InP, (Be<sub>In</sub> + O<sub>P</sub>) complex, charge 0, C3v symmetry, local vibrational mode: the 6th highest of 8, in a phonon gap; r²SCAN; kinetic energy distribution (KED) fraction for the Be atom in the defect: 0.24; fraction of the mode's kinetic energy on a P atom 2.17 Å from the defect's Be atom (largest fraction among 3 such atoms): 0.18; kinetic energy fraction of the mode localized on the 2nd largest contributor of the 3 P neighbors at 2.17 Å from the defect Be: 0.17; squared amplitude of the normalised mass-weighted eigenvector on a P atom 2.17 Å from the defect Be, 3rd largest of 3 such values: 0.17; kinetic energy distribution (KED) fraction for the O atom in the defect: 0.04; displacement angle θ relative to ⟨111⟩ (defect Be): 0 °